1. MgSnAs2 (R3m): BLYP (remark: doubtful) DOS within ~0.2 eV of E_F 0.077 states/eV per atom
2. TaC (tantalum carbide), thin (001)-oriented layer, about 13 Å thick, with Zr for the outermost Ta: DFT (PBEsol) DOS within ~0.2 eV of E_F 0.307 states/eV per atom
3. Co2ZrSi2 (cobalt zirconium silicide) (I4/mmm, #139), (100) face, 5.6 Å film: DFT (PBE) DOS within ~0.2 eV of E_F 1.070 states/eV per atom
4. VCoSi (vanadium cobalt silicide) (Pnma, #62), (010) face, 7.0 Å film: DFT-LDA DOS within ~0.2 eV of E_F 1.281 states/eV per atom
5. RuNiGe2 (P21), (001) surface, 4.7 Å film: DFT (PBE) (remark: doubtful) DOS within ~0.2 eV of E_F 0.461 states/eV per atom
6. Ni-Fe compound NiFe (P-6m2, #187), (11-20) face, 7.4 Å film: optB88-vdW (remark: doubtful) DOS within ~0.2 eV of E_F 1.043 states/eV per atom, near-E_F spin polarization -68.88 %
7. Cu, (111) film, about 8 Å thick, with Al for the outermost Cu: DFT (PBE) DOS within ~0.2 eV of E_F 0.310 states/eV per atom
8. η-AuSn4 (Ccce, #68), (110) face, 11.6 Å film: DFT (PBEsol) (remark: doubtful) DOS within ~0.2 eV of E_F 0.466 states/eV per atom
9. TaGe2 (tantalum germanide), thin (0001)-oriented layer, about 9 Å thick, with As for the outermost Ge: DFT (PBE) DOS within ~0.2 eV of E_F 0.421 states/eV per atom
10. WTiO4 (I-4m2), (100) surface, 7.8 Å film: DFT-LDA (remark: doubtful) DOS within ~0.2 eV of E_F 0.135 states/eV per atom
11. beta-NiAl: DFT (PBE) DOS within ~0.2 eV of E_F 0.427 states/eV per atom, Fermi velocity averaged over the Fermi surface 7.209 10⁵ m/s
12. Ni-Cu compound NiCu5 (P2/m, #10), (001) face, 18.7 Å film: DFT (PBEsol) DOS within ~0.2 eV of E_F 0.490 states/eV per atom
13. hexagonal close-packed Zn, (0001) face, 7.4 Å film: PBE+D3(BJ) DOS within ~0.2 eV of E_F 0.197 states/eV per atom
14. Y2CO (R-3m), (10-10) surface, 4.0 Å film: r2SCAN meta-GGA DOS within ~0.2 eV of E_F 0.377 states/eV per atom
15. Au-Sn compound AuSn, thin (10-10)-oriented layer, about 8 Å thick, with Ag for the outermost Sn: DFT (PBEsol) DOS within ~0.2 eV of E_F 0.414 states/eV per atom
16. face-centered cubic In, (111) face, 10.7 Å film: DFT (PBE) DOS within ~0.2 eV of E_F 0.393 states/eV per atom
17. TaSiC2 (P63mc, #186), (10-10) face, 13.9 Å film: DFT (PBE) DOS within ~0.2 eV of E_F 0.318 states/eV per atom
18. MnFePBr (Pmm2, #25), 2D sheet, 3 layers: DFT-LDA DOS within ~0.2 eV of E_F 0.742 states/eV per atom, near-E_F spin polarization 31.91 %, maximum spin magnetic moment on a single atom 2.611 μ_B
19. fluorite-type CoSi2 (Fm-3m), (111) surface, 18.4 Å film: r²SCAN+rVV10 DOS within ~0.2 eV of E_F 0.457 states/eV per atom
20. Rh (Fm-3m), (311) surface, 9.1 Å film: DFT (PBE) DOS within ~0.2 eV of E_F 1.500 states/eV per atom
21. Ti-Co-Mn compound TiCo2Mn (Fm-3m, #225): RPBE (remark: doubtful) DOS within ~0.2 eV of E_F 0.449 states/eV per atom, near-E_F spin polarization 48.72 %
22. Sc2SeTe2 (R-3m, #166), 2D sheet, 3 layers: PBE+D2 DOS within ~0.2 eV of E_F 0.111 states/eV per atom
23. MgHg2 (I4/mmm), (110) surface, 10.8 Å film: DFT (PBE) (remark: doubtful) DOS within ~0.2 eV of E_F 0.339 states/eV per atom
24. Au-Cu-Sn compound Au3CuSn4 (C2/m, #12), (100) face, 16.1 Å film: DFT (PBEsol) DOS within ~0.2 eV of E_F 0.443 states/eV per atom
25. Fe2PAsSe6 (Cm, #8): rev-vdW-DF2 DOS within ~0.2 eV of E_F 0.726 states/eV per atom
26. TiCrN2 (titanium chromium nitride) (P4/mmm, #123), (110) face, 8.3 Å film: DFT (PBE) DOS within ~0.2 eV of E_F 0.299 states/eV per atom, near-E_F spin polarization 3.18 %, maximum spin magnetic moment on a single atom 2.878 μ_B
27. Tl-Pb compound Tl3Pb (P63/mmc, #194): DFT (PBE) DOS within ~0.2 eV of E_F 0.489 states/eV per atom
28. Be-Ni compound BeNi, thin (110)-oriented layer, about 11 Å thick, with Ti for the outermost Be: DFT (PBEsol) DOS within ~0.2 eV of E_F 0.710 states/eV per atom
29. BaNiS2 (barium nickel sulfide) (P4/nmm, #129), (100) face, 4.4 Å film: r2SCAN meta-GGA DOS within ~0.2 eV of E_F 0.515 states/eV per atom
30. Fe-Co-Pd compound Fe2CoPd (P4/mmm, #123): DFT (PBEsol) DOS within ~0.2 eV of E_F 0.727 states/eV per atom, Fermi velocity averaged over the Fermi surface 3.384 10⁵ m/s, near-E_F spin polarization -59.45 %, maximum spin magnetic moment on a single atom 2.796 μ_B
31. delta′-Ti2N, (110) face, 4.4 Å film: DFT (PBEsol) DOS within ~0.2 eV of E_F 1.256 states/eV per atom
32. Th-Cu compound ThCu2 (P6/mmm, #191), (11-20) face, 10.8 Å film: r²SCAN+SOC DOS within ~0.2 eV of E_F 0.815 states/eV per atom